rev-vdW-DF2 predicts that Rh(CH2CHCH2)(CO)2 on CO-precovered Rh(111) (7.9 CO/nm²) (cell cross-section 1.01 nm^2) has a shortest Rh(adsorbate)–Rh(surface) bond length of 2.71 Å, a shortest adsorbate-to-substrate C–Rh bond distance of 1.97 Å, a maximum Rh-C bond length within the adsorbate of 2.25 Å, a d(C–C) in the adsorbate of 1.41 Å and a maximum C-O bond length within the adsorbate of 1.18 Å.